Simulation summary

formula	symmetry	functional	lowest optical phonon at the zone centre (negative if imaginary) [cm⁻¹]
tetragonal As4Ge2HgMg	I-4	vdW-DF2	39.92
rhombohedral Mo4Se3	R-3m	rVV10	-29.92